Q: What does DFT-r2SCAN give for an ordered alloy formed by replacing 1 out of every 16 Mo atoms with Fe in Mo (space group Im$\bar{3}$m, #229) (neutral Mo15Fe cell of symmetry Pm-3m, in tension along [100], other stresses relaxed)?
A: The d(Mo–Mo) (most elongated Mo–Mo bond, tensile strain ε = 11.2%) is 3.504 Å, the d(Mo–Mo) (most elongated Mo–Mo bond, tensile strain ε = 12.5%) is 3.537 Å, the d(Mo–Mo) (most elongated Mo–Mo bond, tensile strain ε = 13.8%) is 3.577 Å and the d(Mo–Mo) (most elongated Mo–Mo bond, tensile strain ε = 15%) is 3.586 Å.